Ru substituting for Nb in Nb [Im-3m] (1 in 32) was studied in DFT (LDA), where its DOS near EF (about ±0.4 eV) equals 1.338 states/eV per atom.
SnNi2Sc5 [Fmmm] was studied in HISS, where its DOS near EF (about ±0.4 eV) equals 0.753 states/eV per atom.
S substituting for P in InAl3N3P [P3m1] (1 in 4) was studied in mBEEF, where its DOS near EF (about ±0.4 eV) equals 0.059 states/eV per atom.
A neutral Hf vacancy (site 2 of 3) in Hf3Nb4C2N5 [Cm] (42-atom cell) was studied in HSEsol, where its DOS near EF (about ±0.4 eV) equals 0.241 states/eV per atom.
Pt3TeSSe4 [P3m1] was studied in optB88-vdW, where its DOS near EF (about ±0.4 eV) equals 0.258 states/eV per atom.
Within DFT-PBEsol, neutral interstitial H (H_i) in Pd3Y4Ge [Pmm2] (periodic cell with 32 atoms) is found to have a DOS near EF (about ±0.4 eV) of 0.664 states/eV per atom.
Within optB88-vdW, a Cl-on-C substitution (Cl_C) (site 5 of 7) in Nb3TaTi3C7 [R3m] (doped with 3.57% chlorine) (remark: doubtful: the average over energy may be far from the value at the Fermi level itself, and can even change the other way) is found to have a DOS near EF (about ±0.4 eV) of 0.297 states/eV per atom.
La4Pt3Ni [Pmm2] was studied in DFT-r2SCAN, where its DOS near EF (about ±0.4 eV) equals 0.733 states/eV per atom.